Relaxed structures from a DFT study of a vacancy of Zn next to interstitial H in ZnTe (F-43m)

They can include metastable forms and reference structures, such as a clean host or a free molecule. Learned potentials proposed many of the starting structures, and made any amorphous part.

A periodic cell (HTe128Zn127, net moment 1 μB), relaxed in r2SCAN:
256
Lattice="-12.2279 12.2279 12.2279 12.2279 -12.2279 12.2279 12.2279 12.2279 -12.2279" pbc="T T T"
Zn 12.234 9.167 -9.165
Zn 9.177 12.225 -9.168
Te 7.651 7.643 -7.636
Te 13.76 7.643 -7.634
Te 10.708 10.698 -7.634
Te 7.645 13.753 -7.642
Zn 6.117 6.115 -6.113
Zn 12.234 6.112 -6.104
Zn 9.186 9.169 -6.102
Zn 6.113 12.226 -6.115
Te 7.644 4.584 -4.585
Te 13.761 4.592 -4.572
Te 19.867 4.587 -4.581
Te 4.587 7.642 -4.584
Te 10.717 7.642 -4.57
Te 7.644 10.697 -4.585
Zn 6.116 3.056 -3.056
Zn 3.057 6.118 -3.051
Zn 9.182 6.111 -3.057
Zn 6.116 9.168 -3.054
Zn 9.174 12.225 -3.059
Zn 6.112 15.285 -3.06
Zn 18.332 3.067 -3.048
Zn 15.233 6.165 -3
Zn 12.304 9.113 -3.013
Te 1.528 1.529 -1.529
Te 13.757 1.527 -1.529
Te 19.869 1.528 -1.529
Te 4.586 4.584 -1.528
Te 10.697 4.575 -1.531
Te 16.811 4.594 -1.528
Te 1.526 7.644 -1.525
Te 7.648 7.641 -1.528
Te 4.586 10.699 -1.529
Te 10.706 10.679 -1.546
Te 1.528 13.755 -1.528
Te 7.643 13.756 -1.531
Te 4.585 16.813 -1.53
Te 1.531 19.87 -1.53
Te 13.839 7.706 -1.427
Zn 12.284 6.128 -0.075
Zn -0.001 0 0.001
Zn 6.113 -0.003 0.002
Zn 12.229 0.001 -0.002
Zn 18.343 0.001 0.001
Zn 3.058 3.055 0.001
Zn 9.174 3.052 0
Zn 15.287 3.071 -0.003
Zn 21.389 3.064 0
Zn 6.117 6.113 -0.001
Zn 18.29 6.161 0.04
Zn 3.055 9.172 0.001
Zn 9.177 9.172 0.006
Zn 6.111 12.23 -0.001
Zn 3.055 15.285 0
Zn 0.003 18.341 0
Te 1.528 -1.527 1.531
Te 7.64 -1.531 1.531
Te 13.754 -1.531 1.53
Te 19.874 -1.531 1.531
Te -1.531 1.53 1.529
Te 4.584 1.525 1.53
Te 10.699 1.523 1.529
Te 16.813 1.526 1.527
Te 1.528 4.583 1.529
Te 7.64 4.58 1.527
Te 13.752 4.583 1.526
Te 19.859 4.591 1.523
Te 4.586 7.641 1.527
Te 10.703 7.612 1.504
Te 16.729 7.699 1.453
Te 1.527 10.701 1.529
Te 7.641 10.699 1.526
Te 4.585 13.758 1.53
Te 1.529 16.813 1.53
Te -1.524 19.871 1.53
Zn 12.233 3.057 3.049
Zn 15.341 6.128 2.994
Zn 6.111 -3.056 3.065
Zn 12.223 -3.055 3.061
Zn 18.347 -3.057 3.061
Zn 3.061 -0.005 3.064
Zn 9.171 -0.003 3.059
Zn 15.286 0 3.055
Zn 0.001 3.053 3.058
Zn 6.114 3.053 3.058
Zn 18.343 3.058 3.052
Zn 3.058 6.112 3.056
Zn 9.173 6.108 3.051
Zn 12.166 9.082 3.114
Zn -0.004 9.168 3.051
Zn 6.113 9.17 3.057
Zn 3.055 12.229 3.058
Zn 9.16 12.228 3.055
Zn 0 15.283 3.057
Zn 6.108 15.289 3.063
Zn -3.052 18.344 3.059
Zn 3.056 18.342 3.064
Te 7.636 -4.585 4.595
Te 13.754 -4.585 4.588
Te 4.585 -1.531 4.595
Te 10.694 -1.532 4.591
Te 16.814 -1.531 4.586
Te 1.53 1.525 4.591
Te 7.644 1.527 4.585
Te 13.755 1.524 4.584
Te -1.53 4.585 4.583
Te 4.586 4.584 4.585
Te 10.701 4.582 4.582
Te 16.813 4.58 4.58
Te 1.528 7.643 4.582
Te 7.644 7.641 4.581
Te 13.777 7.615 4.58
Te -1.534 10.699 4.577
Te 4.585 10.699 4.585
Te 10.689 10.699 4.594
Te 1.529 13.759 4.589
Te 7.641 13.758 4.587
Te -1.526 16.813 4.588
Te 4.585 16.817 4.594
Zn 6.098 -6.099 6.137
Zn 12.222 -6.108 6.12
Zn 3.064 -3.062 6.14
Zn 9.157 -3.051 6.128
Zn 15.284 -3.057 6.117
Zn 0.018 -0.012 6.132
Zn 6.119 -0.001 6.122
Zn 12.226 -0.002 6.113
Zn -3.056 3.056 6.113
Zn 3.062 3.053 6.118
Zn 9.172 3.056 6.112
Zn 15.282 3.056 6.107
Zn -0.002 6.116 6.109
Zn 6.116 6.113 6.111
Zn 12.231 6.107 6.11
Zn 18.339 6.114 6.099
Zn -3.067 9.171 6.098
Zn 3.057 9.17 6.113
Zn 9.16 9.164 6.124
Zn 15.28 9.173 6.105
Zn -6.111 12.226 6.109
Zn -0.003 12.226 6.109
Zn 6.111 12.229 6.116
Zn -3.056 15.284 6.112
Zn 3.055 15.293 6.125
Te 13.753 -7.636 7.649
Te 10.692 -4.585 7.648
Te 13.755 -1.531 7.644
Te -1.524 1.526 7.644
Te 4.59 1.529 7.644
Te 10.701 1.528 7.64
Te 16.813 1.527 7.64
Te -4.587 4.586 7.638
Te 1.529 4.589 7.639
Te 7.646 4.589 7.639
Te 13.758 4.582 7.642
Te -1.536 7.643 7.633
Te 4.586 7.642 7.641
Te 10.704 7.641 7.639
Te -4.586 10.697 7.64
Te 1.527 10.698 7.639
Te 7.639 10.7 7.646
Te -7.641 13.755 7.64
Te -1.53 13.752 7.639
Te 4.585 13.756 7.644
Te 4.583 -4.582 7.672
Te 1.545 -1.531 7.668
Te 7.63 -1.533 7.657
Zn 12.224 -9.169 9.175
Zn 9.151 -6.101 9.184
Zn 12.221 -3.056 9.174
Zn 6.049 -2.983 9.237
Zn 3.154 -0.059 9.213
Zn 9.165 0 9.164
Zn 15.282 -0.001 9.17
Zn 0.007 3.058 9.169
Zn 6.12 3.055 9.165
Zn 12.227 3.054 9.17
Zn -3.06 6.116 9.167
Zn 3.059 6.114 9.171
Zn 9.174 6.114 9.169
Zn 15.286 6.114 9.167
Zn -6.117 9.169 9.167
Zn -0.004 9.172 9.166
Zn 6.112 9.169 9.173
Zn 12.228 9.169 9.171
Zn -9.17 12.229 9.172
Zn -3.057 12.226 9.171
Zn 3.055 12.229 9.171
Zn 9.17 12.228 9.173
Zn 0.002 15.286 9.167
Te 10.694 -7.641 10.699
Te 7.619 -4.582 10.7
Te 10.693 -1.53 10.7
Te 1.555 1.527 10.676
Te 7.648 1.534 10.694
Te -1.528 4.587 10.696
Te 4.586 4.583 10.699
Te 10.703 4.587 10.698
Te -4.588 7.642 10.698
Te 1.526 7.643 10.697
Te 7.644 7.642 10.699
Te -7.643 10.698 10.698
Te -1.53 10.697 10.699
Te 4.584 10.698 10.701
Te 10.701 10.699 10.699
Te -4.587 13.752 10.699
Te 4.485 -1.624 10.811
Zn 6.079 -0.053 12.124
Zn -0.061 0.072 12.147
Zn 12.223 -6.115 12.229
Zn 9.148 -3.061 12.222
Zn 12.222 -0.004 12.224
Zn -3.073 3.075 12.222
Zn 3.053 3.057 12.233
Zn 9.172 3.056 12.223
Zn -6.121 6.119 12.228
Zn -0.004 6.119 12.228
Zn 6.114 6.114 12.226
Zn -9.173 9.172 12.23
Zn -3.06 9.171 12.229
Zn 3.055 9.172 12.23
Zn 9.173 9.169 12.228
H 2.359 -2.324 12.913
Te 7.624 -1.525 13.74
Te 4.612 1.528 13.728
Te 10.694 -4.585 13.752
Te -1.544 1.547 13.758
Te 10.697 1.527 13.756
Te -4.593 4.593 13.76
Te 1.529 4.592 13.756
Te 7.648 4.589 13.756
Te -7.646 7.644 13.76
Te -1.532 7.643 13.759
Te 4.588 7.643 13.758
Te 1.388 -1.387 13.896
Zn 6.078 -3.102 15.208
Zn 9.163 -6.115 15.277
Zn 9.158 -0.008 15.268
Zn 3.14 0.073 15.341
Zn -0.001 3.074 15.285
Zn 6.117 3.059 15.277
Zn -3.064 6.121 15.292
Zn 3.057 6.119 15.288
Te 7.629 -4.585 16.794
Te 4.604 -1.547 16.806
Te 1.527 1.546 16.826
Te 7.642 1.527 16.808
Te -1.533 4.589 16.817
Te 4.588 4.587 16.811
Zn 0.001 -0.001 18.35
Zn -3.063 3.063 18.348
Zn 3.063 3.074 18.356
Te 4.585 -4.586 19.863
Te 1.531 -1.53 19.87
Te -1.53 1.529 19.87

A periodic cell (HTe128Zn127, net moment 1 μB), relaxed in HSE06:
256
Lattice="-12.2924 12.2924 12.2924 12.2924 -12.2924 12.2924 12.2924 12.2924 -12.2924" pbc="T T T"
Zn 12.298 9.216 -9.21
Zn 9.226 12.288 -9.214
Te 7.692 7.685 -7.675
Te 13.831 7.684 -7.671
Te 10.764 10.755 -7.67
Zn 6.149 6.147 -6.147
Zn 12.295 6.144 -6.133
Zn 9.238 9.214 -6.129
Te 7.681 4.609 -4.611
Te 13.832 4.619 -4.595
Te 4.611 7.682 -4.61
Te 10.776 7.684 -4.586
Te 7.683 10.755 -4.611
Zn 6.148 3.073 -3.074
Zn 18.433 3.077 -3.073
Zn 3.075 6.149 -3.07
Zn 9.225 6.143 -3.077
Zn 6.148 9.218 -3.072
Zn 9.223 12.284 -3.074
Zn 6.144 15.368 -3.079
Zn 15.299 6.205 -3.014
Zn 12.38 9.138 -3.005
Te 16.894 4.61 -1.55
Te 10.763 10.732 -1.551
Te 13.827 1.537 -1.538
Te 4.609 4.607 -1.537
Te 10.745 4.596 -1.542
Te 1.537 7.684 -1.535
Te 7.685 7.682 -1.537
Te 4.609 10.759 -1.541
Te 1.538 13.831 -1.538
Te 7.682 13.829 -1.543
Te 4.609 16.904 -1.54
Te 1.538 19.976 -1.538
Te 13.94 7.752 -1.395
Zn 12.336 6.167 -0.098
Zn 0 -0.001 0.001
Zn 6.144 -0.003 0.001
Zn 18.442 -0.003 0
Zn 3.075 3.069 0.001
Zn 9.216 3.068 -0.002
Zn 15.37 3.079 -0.005
Zn 0.002 6.142 0
Zn 6.147 6.145 -0.002
Zn 3.073 9.221 0.001
Zn 9.218 9.222 0.005
Zn 6.141 12.298 -0.003
Zn 3.071 15.369 0
Zn 0.002 18.44 0.002
Te 1.535 -1.536 1.541
Te 7.679 -1.54 1.538
Te 13.825 -1.538 1.536
Te 19.98 -1.538 1.54
Te -1.538 1.537 1.539
Te 4.607 1.531 1.539
Te 10.75 1.53 1.535
Te 16.902 1.533 1.533
Te 1.538 4.604 1.539
Te 7.675 4.602 1.536
Te 13.808 4.602 1.517
Te -1.533 7.682 1.533
Te 4.608 7.679 1.536
Te 10.752 7.651 1.509
Te 1.538 10.758 1.536
Te 7.675 10.756 1.534
Te -1.53 13.834 1.535
Te 4.608 13.833 1.537
Te 1.539 16.905 1.538
Te -1.532 19.977 1.539
Zn 15.347 6.146 3.017
Zn 6.142 -3.071 3.082
Zn 12.287 -3.071 3.075
Zn 18.445 -3.076 3.077
Zn 3.076 -0.006 3.083
Zn 9.216 -0.004 3.076
Zn 15.366 -0.003 3.07
Zn 0.004 3.066 3.079
Zn 6.143 3.067 3.077
Zn 12.289 3.069 3.065
Zn 18.437 3.07 3.062
Zn 3.075 6.139 3.077
Zn 9.214 6.139 3.065
Zn 12.208 9.136 3.125
Zn 0.002 9.218 3.07
Zn 6.141 9.217 3.073
Zn 3.071 12.297 3.075
Zn 9.199 12.295 3.071
Zn 0.003 15.369 3.076
Zn 6.137 15.373 3.079
Zn -3.068 18.441 3.077
Zn 3.07 18.442 3.083
Te 7.676 -4.609 4.619
Te 13.829 -4.608 4.609
Te 4.607 -1.539 4.621
Te 10.751 -1.539 4.614
Te 16.903 -1.538 4.608
Te 1.536 1.527 4.622
Te 7.68 1.533 4.613
Te 13.828 1.534 4.603
Te 19.975 1.538 4.607
Te -1.539 4.609 4.607
Te 4.607 4.599 4.618
Te 10.753 4.606 4.605
Te 16.899 4.622 4.584
Te 1.538 7.681 4.608
Te 7.68 7.679 4.606
Te 13.834 7.669 4.605
Te -1.535 10.757 4.603
Te 4.607 10.755 4.609
Te 10.736 10.76 4.62
Te -4.606 13.832 4.605
Te 1.538 13.833 4.614
Te 7.677 13.833 4.612
Te -1.533 16.904 4.613
Te 4.608 16.908 4.619
Zn 12.291 -6.14 6.147
Zn 15.366 -3.073 6.147
Zn 12.291 -0.001 6.144
Zn 18.439 -0.001 6.143
Zn -3.071 3.07 6.146
Zn 9.217 3.07 6.145
Zn 15.359 3.079 6.13
Zn 0.001 6.146 6.143
Zn 6.144 6.143 6.145
Zn 12.286 6.136 6.144
Zn -3.079 9.226 6.13
Zn 3.072 9.218 6.147
Zn -6.137 12.298 6.144
Zn 0 12.293 6.144
Zn 6.139 12.293 6.147
Zn -3.071 15.367 6.145
Zn 6.129 -6.13 6.17
Zn 3.08 -3.081 6.174
Zn 9.207 -3.069 6.158
Zn 0.02 -0.02 6.174
Zn 6.148 -0.003 6.159
Zn 3.078 3.054 6.163
Zn 9.201 9.212 6.157
Zn 3.068 15.377 6.158
Te 7.681 -7.682 7.684
Te 13.827 -7.677 7.687
Te 4.606 -4.607 7.716
Te 10.756 -4.608 7.683
Te 1.551 -1.552 7.721
Te 7.673 -1.54 7.698
Te 13.83 -1.536 7.681
Te -1.533 1.533 7.685
Te 4.608 1.516 7.706
Te 10.759 1.537 7.679
Te 16.902 1.544 7.671
Te -4.614 4.613 7.671
Te 1.537 4.609 7.681
Te 7.683 4.61 7.681
Te 13.83 4.609 7.679
Te -1.545 7.683 7.671
Te 4.609 7.681 7.682
Te 10.756 7.682 7.679
Te -4.61 10.754 7.679
Te 1.535 10.755 7.681
Te 7.676 10.757 7.687
Te -1.538 13.825 7.679
Te 4.607 13.828 7.683
Zn 12.293 -9.22 9.22
Zn 9.215 -6.141 9.22
Zn 12.29 -3.071 9.22
Zn 9.216 0.001 9.213
Zn 15.364 0.004 9.213
Zn 0.008 3.069 9.218
Zn 6.149 3.067 9.216
Zn 12.292 3.072 9.218
Zn -3.076 6.148 9.213
Zn 3.074 6.145 9.221
Zn 9.219 6.144 9.219
Zn 15.365 6.147 9.216
Zn -6.148 9.219 9.216
Zn -0.005 9.221 9.213
Zn 6.142 9.217 9.223
Zn 12.291 9.217 9.219
Zn -9.218 12.293 9.219
Zn -3.072 12.293 9.217
Zn 3.07 12.294 9.221
Zn 9.219 12.292 9.22
Zn -0.002 15.369 9.213
Zn 6.087 -3.008 9.279
Zn 3.154 -0.087 9.287
Te 7.682 -4.603 10.742
Te 1.56 1.53 10.741
Te -1.537 4.61 10.749
Te 10.757 -7.683 10.754
Te 10.755 -1.535 10.754
Te 7.695 1.546 10.751
Te 4.61 4.607 10.755
Te 10.761 4.613 10.754
Te -4.612 7.682 10.753
Te 1.533 7.683 10.752
Te 7.684 7.683 10.755
Te -7.685 10.753 10.754
Te -1.539 10.753 10.754
Te 4.608 10.755 10.758
Te 10.756 10.755 10.755
Te -10.756 13.827 10.755
Te -4.614 13.823 10.754
Te 7.682 13.828 10.754
Te 4.54 -1.648 10.896
Zn 6.125 -0.044 12.195
Zn -0.077 0.078 12.213
Zn 9.219 -9.219 12.286
Zn 6.141 -6.142 12.261
Zn 9.213 -3.078 12.287
Zn 12.291 -0.001 12.289
Zn -3.095 3.094 12.284
Zn 3.07 3.074 12.297
Zn 9.224 3.075 12.291
Zn 6.146 6.145 12.29
Zn -6.155 6.154 12.293
Zn -0.006 6.151 12.289
Zn -9.222 9.221 12.295
Zn -3.077 9.221 12.292
Zn 3.07 9.219 12.293
Zn 9.222 9.216 12.294
Zn 0 12.293 12.289
H 2.326 -2.323 12.972
Te 7.678 -7.679 13.823
Te 4.616 -4.618 13.799
Te 7.69 -1.517 13.809
Te 4.641 1.541 13.801
Te -1.561 1.56 13.833
Te -4.62 4.62 13.832
Te 1.535 4.617 13.826
Te 7.69 4.616 13.828
Te -7.688 7.687 13.833
Te -1.541 7.684 13.83
Te 4.612 7.684 13.829
Te 1.386 -1.385 13.976
Zn 6.145 -3.056 15.308
Zn 9.222 -6.145 15.354
Zn 9.222 0.003 15.357
Zn 3.157 0.085 15.418
Zn -0.003 3.092 15.363
Zn 6.153 3.078 15.358
Zn -3.082 6.155 15.371
Zn 3.074 6.151 15.365
Te 7.669 -4.607 16.876
Te 4.622 -1.543 16.897
Te 1.532 1.556 16.912
Te -1.541 4.615 16.904
Te 4.612 4.612 16.898
Zn 6.14 -6.14 18.424
Zn 3.069 -3.07 18.433
Zn -0.001 0 18.445
Zn -3.079 3.078 18.441
Zn 3.08 3.09 18.449
Te 4.607 -4.608 19.967
Te 1.537 -1.538 19.972
Te -1.538 1.537 19.974
Te 4.61 1.536 19.972

A periodic cell (HTe128Zn127, charge -1), relaxed in r2SCAN:
256
Lattice="-12.2279 12.2279 12.2279 12.2279 -12.2279 12.2279 12.2279 12.2279 -12.2279" pbc="T T T"
Zn 12.222 9.178 -9.173
Te 7.651 7.646 -7.635
Te 13.752 7.65 -7.646
Te 10.693 10.706 -7.643
Zn 9.176 9.172 -6.104
Zn 6.115 12.234 -6.115
Te 7.651 4.583 -4.582
Te 13.748 4.597 -4.573
Te 4.589 7.639 -4.587
Te 10.704 7.646 -4.579
Te 7.64 10.704 -4.583
Zn 12.149 3.065 -3.058
Zn 3.073 6.096 -3.057
Zn 9.171 6.11 -3.054
Zn 15.276 6.12 -3.055
Zn 6.111 9.172 -3.056
Zn 9.165 12.232 -3.052
Zn 6.115 15.294 -3.064
Zn 12.228 9.171 -3.047
Te 13.737 1.541 -1.539
Te 19.851 1.532 -1.532
Te 4.612 4.564 -1.54
Te 10.686 4.608 -1.496
Te 16.803 4.588 -1.526
Te 7.635 7.646 -1.525
Te 13.764 7.653 -1.513
Te 4.578 10.703 -1.533
Te 10.689 10.702 -1.523
Te 7.628 13.758 -1.52
Te 4.582 16.816 -1.531
Zn 12.235 0.02 0.011
Zn 9.119 3.015 -0.049
Zn 3.071 3.054 -0.006
Zn 15.263 3.05 -0.008
Zn 21.382 3.063 0.001
Zn 6.105 6.11 0.001
Zn 12.225 6.125 0.013
Zn 18.335 6.113 0.006
Zn 3.047 9.171 -0.004
Zn 9.154 9.176 0.009
Zn -0.002 12.233 0.008
Zn 6.089 12.231 0.013
Zn 12.221 12.227 0.004
Zn 3.05 15.288 0
Zn 9.163 15.275 0.015
Te 1.521 -1.52 1.527
Te 7.64 -1.522 1.522
Te 13.763 -1.53 1.54
Te 19.86 -1.523 1.523
Te 4.618 1.52 1.494
Te 10.693 1.544 1.529
Te 16.806 1.536 1.53
Te 22.919 1.529 1.52
Te 1.532 4.578 1.518
Te 7.639 4.578 1.518
Te 13.761 4.596 1.537
Te 4.574 7.641 1.527
Te 10.689 7.654 1.538
Te 1.519 10.689 1.519
Te 7.618 10.701 1.54
Te 13.75 10.699 1.528
Te 10.691 13.747 1.542
Te 4.548 13.75 1.546
Te 1.523 16.828 1.515
Te 7.625 16.805 1.537
Zn 6.115 -3.05 3.048
Zn 3.075 0.008 3.032
Zn 9.176 0.002 3.046
Zn 6.107 3.058 3.047
Zn -0.083 9.174 3.05
Zn -3.05 18.353 3.049
Zn 18.353 -3.055 3.07
Zn 15.285 0.003 3.063
Zn 21.391 0.005 3.052
Zn -0.007 3.06 3.05
Zn 12.222 3.064 3.054
Zn 18.336 3.068 3.056
Zn 3.035 6.122 3.064
Zn 9.154 6.114 3.051
Zn 15.3 6.121 3.06
Zn 6.07 9.184 3.076
Zn 12.223 9.175 3.065
Zn -2.996 12.185 3.059
Zn 9.151 12.226 3.067
Zn 2.97 12.252 3.102
Zn 0.038 15.271 3.072
Zn 6.085 15.278 3.065
Zn 3.05 18.342 3.055
Te -1.302 10.898 4.539
Te 4.584 -1.525 4.579
Te 10.699 -1.529 4.584
Te 16.815 -1.527 4.591
Te 1.535 1.527 4.571
Te 7.64 1.53 4.579
Te 13.764 1.545 4.587
Te 19.868 1.535 4.585
Te -1.535 4.585 4.572
Te 4.577 4.584 4.579
Te 10.691 4.594 4.585
Te 16.849 4.623 4.595
Te 7.622 7.647 4.582
Te 13.759 7.649 4.585
Te 1.507 7.653 4.572
Te 4.526 10.697 4.601
Te 10.688 10.701 4.591
Te 1.414 13.71 4.634
Te 7.615 13.749 4.593
Te -4.537 13.753 4.589
Te -1.525 16.835 4.559
Te 4.548 16.797 4.593
Te -4.425 7.772 4.682
Zn 12.221 -6.117 6.115
Zn 3.052 -3.051 6.108
Zn 9.165 -3.061 6.11
Zn 15.286 -3.061 6.114
Zn 0.003 0.005 6.109
Zn 6.115 0.001 6.108
Zn 12.231 0.007 6.109
Zn -3.052 3.067 6.113
Zn 3.057 3.052 6.113
Zn 9.162 3.062 6.109
Zn 15.305 3.084 6.106
Zn 0.008 6.104 6.095
Zn 6.09 6.123 6.115
Zn 12.223 6.125 6.108
Zn -6.02 6.201 6.065
Zn 9.148 9.177 6.115
Zn 6.059 12.226 6.117
Zn 12.226 12.223 6.119
Zn 2.969 15.24 6.092
Zn 9.151 15.275 6.116
Zn -6.101 18.333 6.12
Zn -0.002 18.334 6.111
Zn 6.09 18.33 6.112
Zn 2.952 9.211 6.181
Zn -2.998 15.284 6.155
Zn -2.518 9.707 6.565
Te -1.3 13.805 7.444
Te 13.749 -7.641 7.643
Te 4.579 -4.58 7.639
Te 10.689 -4.59 7.641
Te 1.526 -1.525 7.645
Te 7.64 -1.53 7.638
Te 13.754 -1.53 7.639
Te -1.529 1.53 7.645
Te 4.587 1.523 7.642
Te 10.694 1.529 7.636
Te 16.812 1.535 7.639
Te -4.586 4.593 7.637
Te 1.535 4.574 7.644
Te 7.632 4.591 7.637
Te 13.749 4.588 7.634
Te 4.557 7.648 7.638
Te 16.813 7.625 7.629
Te 10.691 7.652 7.636
Te -4.734 10.717 7.64
H -1.587 10.712 7.626
Te 1.383 10.741 7.598
Te 7.615 10.702 7.64
Te 4.526 13.741 7.646
Te 10.688 13.751 7.641
Te 7.618 16.802 7.641
Te -1.449 7.582 7.72
Te -7.641 13.78 7.65
Zn -2.5 11.773 8.634
Zn 2.952 12.158 9.129
Zn 9.154 -6.123 9.166
Zn 6.112 -3.057 9.17
Zn 12.228 -3.065 9.17
Zn 3.058 -0.001 9.176
Zn 9.177 -0.009 9.17
Zn 15.28 0.006 9.165
Zn 6.125 3.043 9.169
Zn 0.003 3.056 9.178
Zn 12.223 3.06 9.164
Zn -3.054 6.099 9.179
Zn 3.082 6.086 9.177
Zn 9.16 6.124 9.162
Zn 15.282 6.113 9.157
Zn 0.148 9.115 9.225
Zn -6.155 9.158 9.185
Zn 6.082 9.171 9.171
Zn 12.226 9.177 9.165
Zn -9.156 12.23 9.164
Zn 9.148 12.228 9.166
Zn -6.033 15.228 9.213
Zn 6.07 15.266 9.159
Te -4.432 13.663 10.573
Te 10.689 -7.652 10.688
Te 7.636 -4.589 10.695
Te 13.762 -4.599 10.69
Te 4.59 -1.527 10.704
Te 10.704 -1.534 10.697
Te 1.53 1.525 10.708
Te 7.651 1.522 10.697
Te 13.752 1.533 10.692
Te -1.531 4.569 10.721
Te 4.605 4.561 10.708
Te 10.696 4.6 10.683
Te -4.585 7.643 10.698
Te 7.63 7.648 10.694
Te 13.761 7.651 10.691
Te -7.644 10.713 10.719
Te 4.557 10.703 10.695
Te 10.691 10.706 10.69
Te 1.597 7.569 10.771
Te -1.446 10.619 10.761
Zn -6.024 12.279 12.145
Zn 12.225 -6.126 12.217
Zn 3.075 -3.056 12.248
Zn 9.17 -3.06 12.231
Zn 6.128 -0.006 12.238
Zn 3.069 3.045 12.242
Zn 9.178 3.066 12.218
Zn -6.113 6.118 12.224
Zn 6.119 6.11 12.233
Zn 12.225 6.126 12.216
Zn -9.175 9.184 12.23
Zn -3.057 9.164 12.243
Zn 9.16 9.18 12.218
Zn 6.09 12.228 12.219
Zn 0.006 6.085 12.257
Zn 3.081 9.165 12.255
Te 10.686 -4.617 13.733
Te 10.703 1.555 13.736
Te 10.696 7.659 13.742
Te 7.641 -7.631 13.765
Te 4.615 -4.573 13.781
Te 7.651 -1.532 13.759
Te 4.601 1.523 13.768
Te 1.536 4.559 13.783
Te 7.649 4.587 13.756
Te -7.646 7.645 13.755
Te -1.531 7.622 13.772
Te 4.604 7.634 13.781
Zn 9.122 -6.063 15.328
Zn 6.198 -3.096 15.346
Zn 3.06 -0.011 15.283
Zn -0.001 3.038 15.304
Zn 6.151 3.038 15.305
Zn -3.065 6.1 15.295
Zn 3.069 6.1 15.297
Zn 0.002 9.165 15.286
Te 4.589 -1.536 16.792
Te 1.535 1.518 16.824
Te -1.537 4.573 16.823
Te 4.6 4.574 16.819
Te -4.6 7.635 16.813
Te 1.53 7.634 16.816
Zn 3.072 -3.05 18.34
Zn 6.083 0.042 18.301
Zn 3.059 3.06 18.352
Te 1.533 -1.528 19.87
Zn -0.005 3.049 21.394
Te 1.531 1.529 22.922
Zn -0.005 0.006 24.446
